A Zn atom (neighbours O at 1.90, 1.98, 1.99 and 2.20 Å; nearest metal Zn at 3.06 Å; 2.6 Å from the defect) at interstitial H (charge +1; as a hydroxyl; nearest metals Zn at 2.6 Å, In at 2.6 Å, In at 2.7 Å, Zn at 2.9 Å and Zn at 3.1 Å) in InGaZnO₄ in a low-density amorphous state at 5.24 g/cm³ was studied in HSE06 on r2SCAN geometries (remark: such values missed their lab check; a learned potential made the glass), where its C_Q(⁶⁷Zn) equals 29.1 MHz and its quadrupolar asymmetry parameter ηQ equals 0.06.